DFT results

According to vdW-DF2, beta-Po (remark: doubtful) has a bulk modulus of 34 GPa.
At the PBEsol level, Cu4Rh2NiAl7 (C2/m) shows a bulk modulus of 160 GPa.
At the LDA level, CoInS2 (#166) (lattice fixed to that of AuCoS2) shows a bulk modulus of 155 GPa.
According to PBEsol, FeCo2Ga (P4/mmm) has a bulk modulus of 209 GPa.
At the r2SCAN level, AgLaOSe (#129) shows a bulk modulus of 74 GPa.
According to MACE-MPA-0 (machine-learned potential), WScN3 (#12) (remark: doubtful: it relaxed to a cell whose proportions differ from the given one's by over 8%) has a bulk modulus of 132 GPa.
According to EAM (force field), W6Ta2Ti (#162) has a bulk modulus of 242 GPa.
According to SevenNet-0 (machine-learned potential), InPtRuMg (#123) (remark: doubtful: it relaxed to a cell whose proportions differ from the given one's by over 8%) has a bulk modulus of 135 GPa.
According to r2SCAN, AlAgMgSe3 (#8) has a bulk modulus of 55 GPa.
According to SevenNet-l3i5 (machine-learned potential), TiCo2Ce2GeH2 (#99) has a bulk modulus of 78 GPa.
According to SevenNet-0 (machine-learned potential), LiSb3O8 (#12) has a bulk modulus of 30 GPa.
At the MACE-MPA-0 (machine-learned potential) level, InScCu2S4 (#17) shows a bulk modulus of 64 GPa.
According to PET-OMat-S (machine-learned potential), CuPdHf (#107) has a bulk modulus of 148 GPa.
According to SevenNet-0 (machine-learned potential), ZnGeO3 (#38) has a bulk modulus of 86 GPa.
According to PBEsol, WGaAlO6 (#163) has a bulk modulus of 208 GPa.
According to MACE-MPA-0 (machine-learned potential), NiPt4Co5 (#156) has a bulk modulus of 219 GPa.
At the PBEsol level, TaGe (#225) shows a bulk modulus of 166 GPa.
According to PET-OMat-S (machine-learned potential), Ni7Rh (#225) has a bulk modulus of 200 GPa.
At the MACE-MPA-0 (machine-learned potential) level, CeK3As2S8 (#14) shows a bulk modulus of 12 GPa.
According to PET-OMat-S (machine-learned potential), Co3Ga (Cmcm) has a bulk modulus of 175 GPa.
At the MACE-MPA-0 (machine-learned potential) level, Al6CuAgNi2 (#156) shows a bulk modulus of 112 GPa.
According to PET-OMat-S (machine-learned potential), HgZn2Se2Te (#8) has a bulk modulus of 46 GPa.
At the MACE-MPA-0 (machine-learned potential) level, Sr2MgNbO6 (C2/m) shows a bulk modulus of 120 GPa.
According to HSE06, NiMoTi2 (#123) has a bulk modulus of 172 GPa.
According to r2SCAN+rVV10, CdGeBr4 (#12) has a bulk modulus of 20 GPa.
According to PET-OMAD-S (machine-learned potential), HfTa2N (P4/nmm) has a bulk modulus of 202 GPa.
According to rVV10, Pd2S3 (#166) has a bulk modulus of 74 GPa.
At the PBEsol level, Mg2ZrTiIr2Zn2 (P-4m2) shows a bulk modulus of 143 GPa.
At the PET-OMat-S (machine-learned potential) level, AlZr4 (#139) shows a bulk modulus of 90 GPa.
According to MACE-MPA-0 (machine-learned potential), Hf2Lu2O7 (#12) has a bulk modulus of 122 GPa.
According to EAM (force field), Cu5Al (#10) has a bulk modulus of 88 GPa.
According to r2SCAN, RbSrSb (P63/mmc) (on the lattice of KSrSb) has a bulk modulus of 32 GPa.